{"compound": "Sc₄Te₃S₉", "space_group": "Cm, no. 8", "method": "DFT (LDA)", "calculated band gap [eV]": 0.00}
{"compound": "RuCuAl₄", "space_group": "I4/mmm, no. 139", "system": "Co_Ru, substituted fraction x = 1/4", "method": "OFR2", "electronic density of states near the Fermi level (within about 0.4 eV) [states/eV per atom]": 0.470}
{"compound": "La₅Cu₄Zn(101)", "space_group": "P4/mmm, no. 123", "system": "d_slab = 14.1 Å", "method": "vdW-DF", "electronic density of states near the Fermi level (within about 0.2 eV) [states/eV per atom]": 0.919}
{"compound": "YB", "space_group": "R-3m, no. 166", "system": "neutral V_Y, supercell size: 28 atoms, chemical potential limit: B-rich", "method": "DFT (PBEsol)", "formation energy E_f [eV]": 1.85}
{"compound": "Sr4Fe3IrSi4", "space_group": "P-4m2", "system": "neutral Fe vacancy (site 1 of 3), 24-atom cell", "method": "MN15-L", "electronic density of states near the Fermi level (within about 0.4 eV) [states/eV per atom]": 0.776}
{"compound": "Sc₂V₃O₈", "space_group": "C2/m, no. 12", "method": "DFT (r2SCAN)", "cell volume per atom [Å³ per atom]": 10.8}
{"compound": "W₂NiP₃", "space_group": "C2/m, no. 12", "method": "r2SCAN+SOC", "electronic density of states near the Fermi level (within about 0.4 eV) [states/eV per atom]": 0.415}
{"compound": "YPd₂Sn₂(100)", "space_group": "P4/nmm, no. 129", "system": "d_slab = 8.8 Å", "method": "hybrid DFT (HSE06)", "work function [eV]": 4.34}
{"compound": "Hf2Ni3CuAl2", "space_group": "P3m1", "system": "(11-20) surface, 10.2 Å film", "method": "r2SCAN+rVV10", "E_surf [J/m2]": 2.51}
{"compound": "YGaAl₂", "space_group": "P4/mmm, no. 123", "system": "neutral V_Ga, 32-site supercell", "method": "hybrid DFT (HSE06)", "electronic density of states near the Fermi level (within about 0.4 eV) [states/eV per atom]": 0.322}
{"compound": "Mg₈Ga", "space_group": "I4/mmm, no. 139", "system": "Cd_Ga, substituted fraction x = 1/8", "method": "DFT (r2SCAN)", "electronic density of states near the Fermi level (within about 0.4 eV) [states/eV per atom]": 0.371}
{"compound": "Cs3F2Cl", "space_group": "P-3m1", "method": "SevenNet-l3i5 (machine-learned potential)", "remark": "without LO-TO splitting", "highest-frequency Γ mode without LO–TO splitting [cm-1]": 176}
{"compound": "Ag₃AsSe₄(100)", "space_group": "Pmn2₁, no. 31", "system": "d_slab = 4.0 Å", "method": "HLE17", "E_vac − E_VBM [eV]": 6.45}
{"compound": "K₂CaBr₄(100)", "space_group": "C2/m, no. 12", "system": "d_slab = 6.1 Å", "method": "hybrid DFT (HSE06)", "calculated minimum direct band gap [eV]": 5.266}
{"compound": "YCuO₃", "space_group": "Pbcm, no. 57", "method": "hybrid DFT (HSE06)", "cell volume per atom [Å³ per atom]": 12.0}
{"compound": "Rh2PdZn9", "space_group": "P4/mmm", "system": "neutral Zn vacancy (site 4 of 4), 48-atom cell", "method": "DFT (PBEsol)", "electronic density of states near the Fermi level (within about 0.4 eV) [states/eV per atom]": 0.402}